Formula; Space group; System; Functional; Remark; Result
OsSi; #221; free-standing 0.76 nm thick (111) film, 9 atomic layers, both faces Si-terminated, 300 K, current along [1-21]; RPBE on rescaled r2SCAN geometries; not checked against measurements; "ballistic conductance per width (Fermi level shifted by -0.2 eV) 8.06 G₀/nm; ballistic conductance per width (Fermi level shifted by -0.1 eV) 7.00 G₀/nm; ballistic conductance per width (Fermi level shifted by +0.1 eV) 5.29 G₀/nm; ballistic conductance per width (Fermi level shifted by +0.2 eV) 4.09 G₀/nm"
Rh; #225; free-standing 1.21 nm thick (110) film, 9 atomic layers, with 9.8 F atoms/nm² adsorbed in an ordered layer on the top face, 300 K, current along [001]; PBEsol on rescaled r2SCAN geometries; "not checked against measurements; functionals differ widely on its moments"; "ballistic conductance per width 17.5 G₀/nm; ballistic conductance per cross-sectional area 1.13 ×10¹⁵ S/m²; ratio to the bulk's ballistic conductance per area 0.471; ratio to the bulk's conductivity (at the same constant relaxation time) 0.197; ratio to the clean film's ballistic conductance (along the same crystal direction) 0.696"
Os; #194; free-standing 0.65 nm thick (0001) film, 3 atomic layers, with 7.7 F atoms/nm² adsorbed in an ordered layer on the top face, 300 K, current along [1-100]; DFT (r2SCAN); not checked against measurements; "ballistic conductance per width (Fermi level shifted by -0.2 eV) 9.42 G₀/nm; ballistic conductance per width (Fermi level shifted by -0.1 eV) 9.10 G₀/nm; ballistic conductance per width (Fermi level shifted by +0.1 eV) 9.61 G₀/nm; ballistic conductance per width (Fermi level shifted by +0.2 eV) 9.81 G₀/nm"